Calculated properties

| compound | symmetry | method | result |
|---|---|---|---|
| cubic AlCoRuHf | F-43m | HSEsol | G_H 139.0 GPa; E_Hill 343.9 GPa; second-order elastic constant C11 406.9 GPa; second-order elastic constant C12 123.7 GPa; second-order elastic constant C44 137.3 GPa; ν_VRH 0.237 |
| monoclinic ZnSrB₂O₅ | C2 | DFT-PBEsol | G_H 28.70 GPa; E_Hill 74.90 GPa; ν_VRH 0.305; longitudinal sound speed in the polycrystalline material 5.056 km s⁻¹; transverse elastic wave velocity in the polycrystal 2.678 km s⁻¹ |
| tetragonal Pd₂NbHf₅ | I4/mmm | SevenNet-l3i5 (machine-learned potential) | G_H 24.21 GPa; E_Hill 68.58 GPa; max. Γ phonon freq. (computed cell) 163.4 cm-1; ν_VRH 0.417; longitudinal sound speed in the polycrystalline material 3.655 km s⁻¹; transverse elastic wave velocity in the polycrystal 1.382 km s⁻¹ |
| monoclinic CdPb₃Te₄ | C2/m | PET-OMAD-S (machine-learned potential) | G_H 17.96 GPa; E_Hill 47.31 GPa; ν_VRH 0.317; longitudinal sound speed in the polycrystalline material 2.868 km s⁻¹; transverse elastic wave velocity in the polycrystal 1.484 km s⁻¹; Debye temperature (elastic) 156.3 K |